DFT results

[PBEsol] Fe2CuCo2NiGa2 (P-4m2): DOS near EF (about ±0.2 eV) = 0.722 states/eV per atom, spin polarization ratio near the Fermi energy = -46.22 %, Hill shear modulus = 66.07 GPa, isotropic Young's modulus in the Voigt–Reuss–Hill (VRH) scheme = 177.5 GPa, elastic stiffness c11 = 250.7 GPa, elastic stiffness c12 = 125.3 GPa
[SCAN+rVV10] intermetallic NiCu2 (Cmmm): DOS near EF (about ±0.2 eV) = 0.656 states/eV per atom
[r2SCAN] intermetallic NaMg5 (P6/mmm): DOS near EF (about ±0.2 eV) = 0.355 states/eV per atom, Hill shear modulus = 21.23 GPa, isotropic Young's modulus in the Voigt–Reuss–Hill (VRH) scheme = 50.55 GPa, elastic stiffness c11 = 50.80 GPa, elastic stiffness c12 = 13.96 GPa, elastic stiffness c13 = 11.19 GPa
[MS1] intermetallic Al4NbGa3 (I4/mmm): DOS near EF (about ±0.2 eV) = 0.353 states/eV per atom
[GFN1-xTB (tight binding)] anti-CdI2-type Ti2O (P-3m1), +6.75% shear strain between [0001] and [1-100]: DOS near EF (about ±0.2 eV) = 2.275 states/eV per atom, mean Fermi speed = 0.782 10⁵ m/s, elastic strain energy = 13.35 meV/atom, tangential stress = 5.033 GPa
[LDA] TiNb3Ga4 (Pmm2): DOS near EF (about ±0.2 eV) = 0.416 states/eV per atom
[AM05] Pt2CuAl (P2/m): DOS near EF (about ±0.2 eV) = 0.495 states/eV per atom, mean Fermi speed = 5.019 10⁵ m/s
[LDA] iron germanide (Fe5Ge) (Cmmm): DOS near EF (about ±0.2 eV) = 0.945 states/eV per atom, spin polarization ratio near the Fermi energy = -24.86 %, largest single-site spin moment (m_max) = 2.454 μ_B
[PBEsol] intermetallic CoAu5 (P4/mmm), +0.75% (001) biaxial strain: DOS near EF (about ±0.2 eV) = 0.727 states/eV per atom, spin polarization ratio near the Fermi energy = -64.16 %, largest single-site spin moment (m_max) = 1.770 μ_B, orbital magnetic moment of the most magnetic element = 0.058 μ_B, elastic strain energy = 0.713 meV/atom, average in-plane stress (tensile positive) = 0.897 GPa
[PBEsol] vanadium nickel nitride (V3NiN) (Pm-3m): DOS near EF (about ±0.2 eV) = 0.956 states/eV per atom, Hill shear modulus = 108.2 GPa, isotropic Young's modulus in the Voigt–Reuss–Hill (VRH) scheme = 283.8 GPa, elastic stiffness c11 = 455.2 GPa, elastic stiffness c12 = 148.5 GPa, elastic stiffness c44 = 85.43 GPa
[vdW-DF-cx] intermetallic TiFe4Ir (F-43m), -1.2% uniaxial strain parallel to [001]: DOS near EF (about ±0.2 eV) = 1.199 states/eV per atom, spin polarization ratio near the Fermi energy = -9.00 %, largest single-site spin moment (m_max) = 1.643 μ_B
[r2SCAN] Fe4CoIn2 (R-3m): DOS near EF (about ±0.2 eV) = 0.582 states/eV per atom, spin polarization ratio near the Fermi energy = -40.88 %, largest single-site spin moment (m_max) = 2.722 μ_B